formula	case	functional	remark	direct multiphonon capture cross-section at 300 K (hole capture at charge -1) [cm²]	direct multiphonon capture cross-section at 150 K (hole capture at charge -1) [cm²]	direct multiphonon capture cross-section at 450 K (hole capture at charge -1) [cm²]	direct multiphonon capture coefficient at 300 K (hole capture at charge -1) [cm³/s]	activation energy of the capture cross-section near 300 K (hole capture at charge -1) [eV]
4H-SiC	defect pair of a B dopant on a Si site and a Mg dopant on a Si site (B_Si–Mg_Si), Si_k–Si_k site pair, M(q = 0) = 3 μ_B, M(q = -1) = 2 μ_B, with the q = -1 state metastable	HSE06 + one-dimensional multiphonon theory	the spin is unsure; the carrier changes its orbital on the way; near or past the s-wave limit, so it only shows fast capture; such values missed their lab check badly, and real capture can be far faster	1.6e-14	2.5e-14	1.4e-14	1.4e-07	-0.01